Calculated properties

H2O on the mixed aluminum/scandium-terminated Al3Sc (111) surface
functional: detailed balance with unit sticking on RPBE//rev-vdW-DF2
remark: the same calculation in rev-vdW-DF2 missed its lab check on binding energies
lg(k_des/s⁻¹) at T = 200 °C: 10.9
lg(k_des/s⁻¹) at T = 300 °C: 11.4
lg(k_des/s⁻¹) at T = 400 °C: 11.8

Si-terminated hexagonal MoSi2(10-11) with adsorbed SiCl3N(CH3)2
functional: detailed balance with unit sticking on r2SCAN+rVV10//rev-vdW-DF2
remark: the same calculation in rev-vdW-DF2 missed its lab check on binding energies
lg(k_des/s⁻¹) at T = 200 °C: 10.9
lg(k_des/s⁻¹) at T = 300 °C: 11.9
lg(k_des/s⁻¹) at T = 400 °C: 12.7